Calculated properties

With r2SCAN+D4, we obtain for Ag3BiSe3 [R3c] a formation energy per atom of -0.21 eV atom⁻¹.